Calculated properties

When the gas-phase reaction Co(Me-amd)2 → Co(Me-amd) + Me-amd (Me-amd: N,N'-dimethylacetamidinato) is calculated with a collision-limit estimate on r2SCAN-D4//PBE0-D3(BJ) (remark: not checked against measurements; a ground state's spin is unsure), the upper-limit estimate of log10(k$_{∞}$ / s⁻¹) at T = 200 °C is -22.9, the upper-limit estimate of log10(k$_{∞}$ / s⁻¹) at T = 300 °C is -15.4 and the upper-limit estimate of log10(k$_{∞}$ / s⁻¹) at T = 400 °C is -10.2. When the PtCl2(CO)2–purge–SiHCl3–purge–H2–purge sequence for thermal ALD of PtSi on the Si-terminated PtSi(011) substrate (lattice constants b < a < c) (doses: 10 Pa for 2 s then 100 Pa for 10 s then 100 Pa for 10 s, with 5 s purges) is calculated with a mean-field microkinetic model on r2SCAN+rVV10//rev-vdW-DF2 (worse than guessing on published processes) (remark: this model missed its lab check; growth from the precursor alone may be false; the model has no sink for the precursor's carbon, so any that stays limits growth; some by-products' volatility is assumed; saturation is unsure, as dense layers rebuild the surface; no growth of PtSi; that may be false, as this functional puts deposition too far uphill), the net Pt GPC at 300 °C is 0.085 atoms/nm² and the net Si GPC at 300 °C is 0.043 atoms/nm². We ran r2SCAN+rVV10//rev-vdW-DF2 on the reaction Mo(PhEt)* + O* → Mo* + cyclo[C(CH2CH3)(O)CHCHCHCHCH]* on Mo(321) (PhEt: ethylbenzene) (remark: this method puts whole depositions too far uphill) and found that its energy of reaction with all species adsorbed separately is 1.83 eV. We ran PBE0-D3(BJ)//ωB97X-D3(BJ) on gaseous WCp2⁺ (quartet, cation of: bis(cyclopentadienyl)tungsten) (remark: the doublet is spin-contaminated, so the true gap may differ much) and found that its electronic energy of the doublet relative to the quartet is 0.55 eV. We ran rev-vdW-DF2 on SiCl$_{2}$(CH$_{3}$)$_{2}$* dissociation to SiCl(CH$_{3}$)$_{2}$* + Cl* at the (0001) surface of ruthenium and found that its breaking Si-Cl bond distance at the TS is 2.40 angstrom, its magnitude of the imaginary frequency at the transition state in the rigid-slab approximation is 127 1/cm, its total net Bader charge of the adsorbed species in the TS geometry is -0.09 e and its zero-point vibrational energy correction to the forward reaction barrier is -0.03 eV. When a shorted MIM capacitor with a wurtzite Al$_{0.67}$Sc$_{0.33}$N(0001) dielectric and Mo(110) electrodes (thickness 10 cation layers, zigzag-chain ordering of the minority cation, bcc-Mo strained to the film's in-plane lattice, single domain, abrupt interfaces) is calculated with TASK on r2SCAN+rVV10 geometries (remark: the same calculation in r2SCAN+rVV10 missed its lab check; includes any change in the interface's bonding), the Δφ$_{Bn}$ on switching P from pointing toward the electrode to pointing away from it is -0.44 eV. We ran HSE06 on r2SCAN geometries on an In atom (neighbours O at 2.10, 2.14, 2.15 and 2.18 Å; H at 1.98 Å; nearest metal Ga at 3.21 Å; 1.98 Å from the defect) at interstitial H (charge -1; as H on metal; nearest metals In at 2.0 Å, Ga at 2.1 Å, In at 2.2 Å, Ga at 2.6 Å and Ga at 3.0 Å) in amorphous phase of In-Ga-Zn-O with 2:2:1 cation stoichiometry (remark: such values missed their lab check, which had only other elements; a learned potential made the glass; usually not the lowest form at this charge) and found that its ¹¹⁵In quadrupolar coupling constant C_Q is 177 MHz and its EFG tensor asymmetry is 0.77. We ran r2SCAN on an O atom (bonded to 2 Ga and 1 Zn at 1.84 to 2.06 Å) in a-Ga-Zn-O (cation ratio Ga:Zn = 1:1) (melt-quench model no. 2, without defects) (remark: such values missed their lab check; a learned potential made the glass) and found that its oxygen-17 quadrupolar coupling C_Q is -3.07 MHz and its EFG tensor asymmetry is 0.55. When an isolated neutral Cl–Fe atom pair (μ < 0 if Fe is δ−, lowest-energy electronic solution found) is calculated with scalar-relativistic r2SCAN, the dipole moment at R = 1.8 Å is 3.10 D. We ran r2SCAN-D4//ωB97M-V on the gas-phase reaction Ir(hfac)(CO)2 + H2 → IrH(CO)2 + Hhfac (hfac: hexafluoroacetylacetonato) (remark: not checked against measurements; the saddle lies below the separated products; oxidative addition wasn't searched) and found that its apparent enthalpy barrier of the single step at 298 K, relative to infinitely separated reactants is 102.8 kJ/mol. We ran PBEsol on the band of the bend of OH bonded to Si (mixed with the Si-O stretch of OH bonded to Si; motion of the slab's own bonds; one mode per cell) at the reacting site after the step O-H* + (O)2HfCl2* → (O)3HfCl* + HCl (earlier: HfCl4 binds at O-H and loses Cl as HCl, then the grafted group loses Cl as HCl to another O-H) on a-SiO$_{2}$ with 4.1 surface OH sites per nm² (cell area 1.5 nm²) (remark: not checked against measurements; one small patch, and a learned potential made the glass; the product may have lower forms; less sure, as it couples to atoms that were held; rough, from few k-points) and found that its IR intensity per cell summed over both in-plane directions is 270 km/mol. We ran HSE06 on Ti_W + H adatom pair in a suspended 2H-WSe$_{2}$ monolayer and found that its ground-state charge for electron chemical potential at midgap is -1 e, its maximum stable defect charge q$_{max}$ is 0.00 e and its stable charge state, min. is -1 e.